Calculated properties

compound; case; functional; remark; 0 K thermochemical limit for the reaction [eV]
dissociative ionization of gaseous SiH(NH₂)₃ by electron impact to give SiH(NH₂)₂ + NH₂⁺ + 2 e⁻; -; B2GP-PLYP-D3(BJ)//ωB97X-D3(BJ); not checked against measurements; 15.76
gas-phase dissociative ionization e⁻ + MoO2Cl(NEt2) → MoO2Cl + NEt2⁺ (rearranged) + 2 e⁻; -; PBE0-D3(BJ)//ωB97X-D3(BJ); not checked against measurements; 8.79
gas-phase reaction e + CF₃COOH → CF₃CO₂ + H⁺ + 2e; parent molecule: trifluoroacetic acid; CCSD(T)//ωB97X-D3(BJ); -; 18.42
gas-phase reaction e + ZrF₄(OH₂) → ZrF₃(OH₂) + F⁺ + 2e; -; ωB97M-V//ωB97X-D3(BJ); not checked against measurements; 24.16
gas-phase DEA reaction RuH(CO) + e⁻ → Ru(CO) + H⁻; -; CCSD(T)//ωB97X-D3(BJ); not checked against measurements; 2.15
gas-phase dissociative electron attachment e⁻ + Si(NH2)(NMe2)2 → Si(NMe2)2 + NH2⁻; -; r2SCAN-D4//ωB97X-D3(BJ); not checked against measurements; 2.06
gas-phase ion-pair formation e⁻ + Zn(EtCp)2 → Zn(EtCp)⁺ + EtCp⁻ + e⁻; -; PBE0-D3(BJ)//ωB97X-D3(BJ); not checked against measurements; 8.21
the gas-phase dissociative electron attachment e⁻ + FeBr2 → FeBr⁻ + Br; -; PBE0-D3(BJ)//ωB97X-D3(BJ); not checked against measurements; 2.47
gas-phase dissociative ionization e⁻ + Ru(CO)4(CNMe) → Ru(CO)4⁺ + CNMe + 2 e⁻; CNMe: methyl isocyanide; ωB97M-V//ωB97X-D3(BJ); "not checked against measurements; far from the other functionals"; 8.70
gas-phase dissociative electron attachment e⁻ + [Cu(iPr-amd)]2 → Cu(iPr-amd)⁻ (rearranged) + Cu(iPr-amd); iPr-amd: N,N'-diisopropylacetamidinato; B2GP-PLYP-D3(BJ)//ωB97X-D3(BJ); not checked against measurements; 3.68
the gas-phase dissociative ionization e⁻ + SiCl2(OSiH3) → SiCl(OSiH3)⁺ + Cl + 2 e⁻; -; r2SCAN-D4//ωB97X-D3(BJ); not checked against measurements; 11.91
gas-phase dissociative ionization e⁻ + SnH2(NCMe) → SnH(NCMe)⁺ + H + 2 e⁻; NCMe: acetonitrile; ωB97M-V//ωB97X-D3(BJ); not checked against measurements; 8.53
gas-phase dissociative ionization e⁻ + BMeI2 → BI2 + CH3⁺ + 2 e⁻; -; ωB97M-V//ωB97X-D3(BJ); not checked against measurements; 14.22
gas-phase dissociative ionization e⁻ + BF3(py) → BF3 + pyridine⁺ + 2 e⁻; py: pyridine; B2GP-PLYP-D3(BJ)//ωB97X-D3(BJ); not checked against measurements; 10.11
neutral loss of NCO on electron ionization of gaseous Ga(NCO)₃ (products: Ga(NCO)₂⁺ + NCO + 2 e⁻); -; ωB97M-V//ωB97X-D3(BJ); not checked against measurements; 12.18
the gas-phase dissociative electron attachment e⁻ + SiF2(NEt2) → SiF(NEt2) + F⁻; -; PBE0-D3(BJ)//ωB97X-D3(BJ); not checked against measurements; 1.28
the gas-phase ion-pair formation e⁻ + GaH2Me → GaHMe⁺ + H⁻ + e⁻; -; PBE0-D3(BJ)//ωB97X-D3(BJ); not checked against measurements; 9.13
the gas-phase dissociative ionization e⁻ + BCl3(SMe2) → BCl3 + Me2S⁺ + 2 e⁻; -; r2SCAN-D4//ωB97X-D3(BJ); not checked against measurements; 9.06
the gas-phase dissociative electron attachment e⁻ + BMeEt → BMe + C2H5⁻; -; r2SCAN-D4//ωB97X-D3(BJ); not checked against measurements; 3.68
the gas-phase dissociative ionization e⁻ + MoCl5(NHMe) → MoCl5 + NHMe⁺ (rearranged) + 2 e⁻; -; ωB97M-V//ωB97X-D3(BJ); "not checked against measurements; far from the other functionals"; 7.15
gas-phase dissociative electron attachment e⁻ + ZrMeCl2 → ZrMeCl + Cl⁻; -; PBE0-D3(BJ)//ωB97X-D3(BJ); "not checked against measurements; a ground state's spin is unsure"; 1.79
neutral loss of NH₂ on electron ionization of gaseous W(NH₂)₂ (products: W(NH₂)⁺ + NH₂ + 2 e⁻); -; r2SCAN-D4//ωB97X-D3(BJ); "not checked against measurements; a ground state's spin is unsure"; 10.68
dissociative ionization of gaseous CF₃SO₃H by electron impact to give CF₃SO₂ + OH⁺ + 2 e⁻; parent molecule: trifluoromethanesulfonic acid; CCSD(T)//ωB97X-D3(BJ); not checked against measurements; 16.71
the gas-phase dissociative ionization e⁻ + AuCl(C2H4) → Au(C2H4)⁺ + Cl + 2 e⁻; -; CCSD(T)//ωB97X-D3(BJ); not checked against measurements; 11.26
reaction W(CO)₂(NO)(g) + e⁻ → W(CO)₂⁻(g) + NO(g); -; r2SCAN-D4//ωB97X-D3(BJ); not checked against measurements; 2.01
the gas-phase dissociative ionization e⁻ + BH2(SiH3) → BH(SiH3) + H⁺ + 2 e⁻; -; r2SCAN-D4//ωB97X-D3(BJ); not checked against measurements; 17.71
the gas-phase dissociative ionization e⁻ + Bi(vinyl)3 → Bi(vinyl)2 + C2H3⁺ + 2 e⁻; -; B2GP-PLYP-D3(BJ)//ωB97X-D3(BJ); not checked against measurements; 11.00
the gas-phase dissociative ionization e⁻ + SiHFBr → SiHBr + F⁺ + 2 e⁻; -; PBE0-D3(BJ)//ωB97X-D3(BJ); not checked against measurements; 22.53
the gas-phase dissociative electron attachment e⁻ + SiH2(OSiMe3) → SiH2 + OSiMe3⁻; -; ωB97M-V//ωB97X-D3(BJ); not checked against measurements; 1.46
dissociative ionization of gaseous SiCl₂(CO) by electron impact to give SiCl₂ + CO⁺ + 2 e⁻; -; B2GP-PLYP-D3(BJ)//ωB97X-D3(BJ); not checked against measurements; 14.10
gas-phase dissociative electron attachment e⁻ + Ru(iPrCp)2 → Ru(iPrCp)⁻ + iPrCp; -; ωB97M-V//ωB97X-D3(BJ); "not checked against measurements; a ground state's spin is unsure"; 5.57
dissociative ionization of gaseous Ga(OH)₂ by electron impact to give Ga(OH) + OH⁺ + 2 e⁻; -; B2GP-PLYP-D3(BJ)//ωB97X-D3(BJ); not checked against measurements; 15.09